Calculated properties

La,Gd-codoped polar orthorhombic (Pca2_1) ZrO2 with La on 3.12% and Gd on 3.12% of the cation sites and compensating vacancies on 1.56% of the O sites, stress-free, one Zr30LaGdO63 SQS, monodomain, 1 = long axis, 3 = polarization direction with fluorite as the nonpolar reference by r2SCAN+rVV10 => clamped-ion piezoelectric constant e33 0.61 C/m², internal-strain part of the piezoelectric constant e33 -2.37 C/m², clamped-ion elastic constant C33 408 GPa
cyclo[CH(CH3)CH2CH2CH2CH2]* → cyclo[C(CH3)CH2CH2CH2CH2]* + H* on Rh(111) by harmonic transition-state theory on rev-vdW-DF2 (remark: this method missed its lab check on barriers) => log10 of the forward rate constant in s⁻¹ (200 °C) 5.2, log10 of the forward rate constant in s⁻¹ (300 °C) 6.5, log10 of the forward rate constant in s⁻¹ (400 °C) 7.3, log10 of the backward rate constant in s⁻¹ (300 °C, per site at unit coverages) 7.1, log10 of the reaction probability per collision from the gas (300 °C) -3.3
clean monoclinic HfO2(-111), ordered monolayer of the phosphonic acid C4H11O3P (R-PO(OH)2 → RPO3H* + H*, R = butyl, H* on a surface anion), molecules packed at 2.29 per nm², 1 to a cell by optB88-vdW on rev-vdW-DF2 geometries (remark: this kind of calculation missed its lab check; such changes were mostly too negative; protons moved, so the layer isn't quite the equation's product) => change in work function on coating (the step in the vacuum level, with no band bending) -1.36 eV
α-tellurium dioxide (P41212), Y_Te center by r2SCAN (remark: this charge state isn't settled) => Bader charge of the Y atom (defect charge +2) 2.31 e, Bader charge of the Y atom (defect charge -1) 2.30 e
complex formation in aqueous solution according to [Cu(H2O)4]⁺ + C5H5N ⇄ [Cu(C5H5N)(H2O)2]⁺ + 2 H2O, ligand, in any protonation state: pyridine by r2SCAN-D4/SMD//B3LYP-D4 with no outer waters (remark: the same calculation in ωB97M-V/SMD missed its lab check; the method's mean absolute error on like measurements is 8.8 log units) => log10 of the binding constant at 25 °C 7.9
a-In–Ga–Zn–O with cation ratio In:Ga:Zn = 1:2:1, O atom (neighbours Ga at 1.84 Å (which has 4 O), Ga at 1.92 Å (4 O), Zn at 2.02 Å (4 O); 2.56 Å from the defect) at interstitial H (charge 0; as H on metal; nearest metals Zn at 1.7 Å, Ga at 2.5 Å, Ga at 2.8 Å, Ga at 2.9 Å and In at 2.9 Å) by HSE06 on r2SCAN geometries (remark: a learned potential made the glass; this form is never the stable one in HSE06) => isotropic ¹⁷O hyperfine coupling -24.5 MHz, principal ¹⁷O hyperfine value (smallest in size) -14.2 MHz, principal ¹⁷O hyperfine value (middle in size) -14.4 MHz, principal ¹⁷O hyperfine value (largest in size) -44.8 MHz
non-crystalline In-Ga oxide of metal composition In:Ga = 1:1, O atom (bonded to 1 In and 2 Ga at 1.82 to 2.27 Å), no defects, quench #4 by HSE06 on r2SCAN geometries (remark: such values missed their lab check; a learned potential made the glass) => quadrupole coupling C_Q of ¹⁷O 5.42 MHz
gaseous InMe2(NC4H8)⁻, doublet, anion of: dimethyl(pyrrolidino)indium by ωB97X-D3(BJ) => In-C distance (center to ligand) 2.217 Å, In-N distance 2.138 Å, C-In-C angle 113 degrees, C-In-N angle 104 degrees